| Formula | Space group | Case | Theory | Remark | Result |
|---|---|---|---|---|---|
| Rb₄Hf₄Ge₃O₁₆ | No. 1 | gap: HSE06, wavelength: 420, thickness: 500 | r2SCAN meta-GGA | - | calculated Kane energy of the transition across the least direct gap 0.32 eV |
| silicon(II) fluoride | No. 63 | - | r2SCAN meta-GGA | - | calculated Kane energy of the transition across the least direct gap 3.33 eV |
| Li2MgSiTe4 | I-4 | gap: HSE06, wavelength: 248, thickness: 500 | r2SCAN meta-GGA | - | calculated Kane energy of the transition across the least direct gap 0.09 eV |
| SrLaMoTcO₆ | No. 7 | - | r2SCAN+U | - | calculated Kane energy of the transition across the least direct gap 0.12 eV; calculated height of the onset of absorption above the band gap 0.26 eV; birefringence at 589 nm 0.119; refractive index at 589 nm 3.57 |
| GeSe | C2/m | - | r2SCAN meta-GGA | - | calculated Kane energy of the transition across the least direct gap 0.01 eV |
| W₅Si₃Te₃Se₇S₆ | No. 6 | gap: HSE06, wavelength: 589, thickness: 500 | r2SCAN+rVV10 | - | calculated Kane energy of the transition across the least direct gap 0.90 eV |
| dialuminum tritelluride | No. 36 | gap: HSE06, wavelength: 589, thickness: 500 | r2SCAN meta-GGA | - | calculated Kane energy of the transition across the least direct gap 0.09 eV |
| HgGe₂Si₂O₇ | No. 2 | gap: HSE06, wavelength: 589, thickness: 500 | r2SCAN meta-GGA | - | calculated Kane energy of the transition across the least direct gap 0.09 eV |
| gallium monoselenide | No. 164 | - | r2SCAN meta-GGA | - | calculated Kane energy of the transition across the least direct gap 2.67 eV |
| CdGeTe₂ | No. 62 | - | r2SCAN+rVV10 | - | calculated Kane energy of the transition across the least direct gap 0.37 eV |
| Cu₂NiTiO₄ | No. 10 | gap: HSE06, wavelength: 589, thickness: 500 | r2SCAN+U | - | calculated Kane energy of the transition across the least direct gap 0.48 eV |
| Tl₄RaSe₇ | No. 7 | - | r2SCAN+rVV10 | - | calculated Kane energy of the transition across the least direct gap 2.94 eV |
| AlMoO₄ | No. 12 | - | r2SCAN meta-GGA | - | calculated Kane energy of the transition across the least direct gap 0.00 eV |
| CsGa₃Se₅ | No. 14 | - | r2SCAN+rVV10 | - | calculated Kane energy of the transition across the least direct gap 0.00 eV |
| Lu₂ZnS₄ | No. 186 | gap: HSE06, wavelength: 400, thickness: 500 | r2SCAN meta-GGA | - | calculated Kane energy of the transition across the least direct gap 0.73 eV |
| NaAsP₂O₇ | No. 1 | gap: HSE06, wavelength: 589, thickness: 500 | r2SCAN meta-GGA | - | calculated Kane energy of the transition across the least direct gap 1.51 eV |
| Mg₃Te₂Se₂ | No. 14 | gap: HSE06, wavelength: 589, thickness: 500 | r2SCAN meta-GGA | - | calculated Kane energy of the transition across the least direct gap 0.10 eV |
| TiO2 | Pbcn | - | r2SCAN meta-GGA | - | calculated Kane energy of the transition across the least direct gap 0.00 eV |
| stannite-type Cu₂CdGeTe₄ | - | - | r2SCAN+rVV10 | - | calculated Kane energy of the transition across the least direct gap 6.31 eV |
| La₂Ti₂O₅S₂ | No. 139 | gap: HSE06, wavelength: 589, thickness: 500 | r2SCAN meta-GGA | - | calculated Kane energy of the transition across the least direct gap 0.01 eV |
| Si₃F₁₀ | No. 1 | - | r2SCAN meta-GGA | - | calculated Kane energy of the transition across the least direct gap 3.08 eV |
| K₈Pr₆Se₃S₁₂ | No. 3 | - | r2SCAN+rVV10 | 4f levels left out | calculated Kane energy of the transition across the least direct gap 0.31 eV |
| CaFeScO₄ | No. 11 | gap: HSE06, wavelength: 193, thickness: 500 | r2SCAN+U | - | calculated Kane energy of the transition across the least direct gap 0.05 eV |
| YSiBr₅ | No. 11 | - | r2SCAN meta-GGA | - | calculated Kane energy of the transition across the least direct gap 1.55 eV |